1. wurtzite GaN in P6<sub>3</sub>mc, complex of a missing gallium atom and an iron-on-gallium substitution (v<sub>Ga</sub>–Fe<sub>Ga</sub>), charge -2, spin 3, about C1 symmetry, nucleus: N with 3 Ga at 1.92 to 1.93 Å, 3.88 Å from the atom with the most spin: hybrid DFT (HSE06) principal ¹⁴N hyperfine value (smallest in size) -0.13 MHz, principal ¹⁴N hyperfine value (middle in size) -0.27 MHz, principal ¹⁴N hyperfine value (largest in size) 19.2 MHz, core-polarization part of the isotropic ¹⁴N hyperfine coupling -6.58 MHz
2. beta-Si<sub>3</sub>N<sub>4</sub> in P6<sub>3</sub>/m, complex of an interstitial oxygen atom and a missing silicon atom (O<sub>i</sub>–v<sub>Si</sub>), charge -3, spin 1/2, about Cs symmetry, nucleus: N with 2 Si at 1.61 to 1.62 Å, 2.71 Å from the atom with the most spin, mean of 2 alike: hybrid DFT (HSE06) principal ¹⁴N hyperfine value (smallest in size) 0.97 MHz, principal ¹⁴N hyperfine value (middle in size) 0.99 MHz, principal ¹⁴N hyperfine value (largest in size) 3.80 MHz, core-polarization part of the isotropic ¹⁴N hyperfine coupling -0.69 MHz
3. Si2N2O in Cmc21, Cu on Si's site, charge -2, spin 1/2, about C1 symmetry, nucleus: N with 2 Si at 1.65 Å and 1 Cu at 1.89 Å, 1.89 Å from the atom with the most spin: hybrid DFT (HSE06) principal ¹⁴N hyperfine value (smallest in size) 4.32 MHz, principal ¹⁴N hyperfine value (middle in size) 5.08 MHz, principal ¹⁴N hyperfine value (largest in size) 15.5 MHz, core-polarization part of the isotropic ¹⁴N hyperfine coupling -3.17 MHz
4. wurtzite AlN, interstitial nitrogen (N<sub>i</sub>), charge +2, spin 1/2, about C1 symmetry, nucleus: N with 1 N at 1.19 Å and 1 Al at 1.93 Å, part of the defect and with the most spin: hybrid DFT (HSE06) principal ¹⁴N hyperfine value (smallest in size) -10.3 MHz, principal ¹⁴N hyperfine value (middle in size) -13.1 MHz, principal ¹⁴N hyperfine value (largest in size) 85.5 MHz, core-polarization part of the isotropic ¹⁴N hyperfine coupling -32.8 MHz